Computed values

Crystal  System  Functional  Remark  Result
the gas-phase reaction AlCl(OiPr)2 → AlCl(OiPr) + OiPr  -  a collision-limit estimate on r2SCAN-D4//PBE0-D3(BJ)  not checked against measurements  log10(k∞,max/s⁻¹) at 200 °C -29.7; log10(k∞,max/s⁻¹) at 300 °C -20.9; log10(k∞,max/s⁻¹) at 400 °C -14.8
Si  complex of substitutional Ge and an interstitial Co atom, charge +1, spin 1, about C2v symmetry, nucleus: Si with 4 Si at 2.36 to 2.39 Å and 1 Co at 2.75 Å, 2.75 Å from the atom with the most spin, mean of 4 alike  HSE06  the isotropic part lacks core polarization  ²⁹Si Fermi contact term -7.78 MHz; anisotropic ²⁹Si hyperfine constant b (A∥ = a + 2b) -0.71 MHz